First-principles data

D022 vanadium trialuminide, Fe at the vanadium position, 11.1% Fe by SCAN -> near-Fermi-level density of states (DOS, window half-width ≈ 0.4 eV) 0.213 states/eV per atom, spin polarization around the Fermi energy 11.10 %, net spin magnetic moment per cell 2.333 μB, maximum atom-resolved spin moment 2.412 μB
ScNiAl$_4$ (P2$_1$/m) by hybrid DFT (HSE06) -> near-Fermi-level density of states (DOS, window half-width ≈ 0.4 eV) 0.252 states/eV per atom
ZrTiTa2Si8 (Amm2), neutral Ta vacancy, 36-atom cell by DFT (PBEsol) (remark: doubtful: it relaxed to a cell whose proportions differ from the given one's by over 8%) -> near-Fermi-level density of states (DOS, window half-width ≈ 0.4 eV) 0.326 states/eV per atom
WOBr$_2$I$_2$ (C2/m), Te at the Br position, 1 in 10 by hybrid DFT (HSE06) -> near-Fermi-level density of states (DOS, window half-width ≈ 0.4 eV) 0.233 states/eV per atom